First-principles data

LaCrC2 in Amm2, #38 (at 2 gigapascals) was studied in rSCAN, where its net magnetic moment equals 0.43 μB per atom.
Within r²SCAN, ordered Fe2CoSi0.25Ge0.75 in P-43m, #215 is found to have a net magnetic moment of 1.46 μB per atom.
MnNi3Ga2 in P-3m1 (spins up-up-down) was studied in OFR2, where its net magnetic moment equals 0.23 μB per atom.
Within vdW-DF-cx, Fe3Zn in Immm, #71 is found to have a net magnetic moment of 1.65 μB per atom.